DFT results

Crystal & Symmetry & Case & Functional & Remark & Result \\
\hline
orthorhombic La₂Ni₃IrGe₄ & Cmm2, no. 35 & As_Ge (next to 2 Ir and 2 Ni), 1 in 12 & r2SCAN+SOC & doubtful: it includes the strain energy of another functional's geometry & energy of substitution -0.28 eV \\
orthorhombic CuGa₂AsSe₂ & Cmc2₁, no. 36 & (010) slab, 10.3 Å film & HSEsol & - & calculated band gap 1.60 eV \\
KLi2As & Pmmn & Zn substituting for Li, 1 in 32 & HSE06 hybrid DFT & - & calculated widest band gap in the vicinity of the Fermi level 1.142 eV; calculated E_gap (HOMO-LUMO) 0.000 eV \\
cubic ScZr₃S & Pm3̄m, no. 221 & - & DFT (PBEsol) & - & average volume per atom 22.5 Å3/atom \\
orthorhombic AgInHfS₄ & Imma, no. 74 & Cd_In, 1 in 4 & DFT-LDA & - & calculated widest band gap in the vicinity of the Fermi level 0.637 eV; calculated E_gap (HOMO-LUMO) 0.000 eV \\
MnTa2F12 & - & sheet & r2SCAN meta-GGA & - & a-axis length 5.149 Å; lattice constant b 5.534 Å; thickness between the outermost atoms 7.539 Å \\
trigonal Co₄PdNi & P3m1, no. 156 & (112̄0) slab, 6.3 Å film & r2SCAN meta-GGA & - & electronic density of states near the Fermi level (within about 0.2 eV) 0.808 states/eV per atom; spin polarization P close to the Fermi level -66.55 %; largest atomic spin magnetic moment 2.175 Bohr magnetons \\
TaMn4Al3 & P4/mmm & - & DFT (PBEsol) & - & electronic density of states near the Fermi level (within about 0.2 eV) 0.888 states/eV per atom; spin polarization P close to the Fermi level -78.00 %; polycrystalline shear modulus in the Voigt-Reuss-Hill approximation 82.56 GPa; E_Hill 214.9 GPa; elastic stiffness c11 255.9 GPa; elastic stiffness c12 155.4 GPa \\